Q: What does r2SCAN-D4//ωB97X-D3(BJ) give for the RuHCl(CO)₃···BH₂Cl product complex formed by gas-phase ligand exchange between RuCl₂(CO)₃ and BH₃ (multiplicity = 1) (remark: not checked against measurements)?
A: The enthalpy minus the summed enthalpies of the isolated reactants, all at 298 K is -165.6 kJ/mol.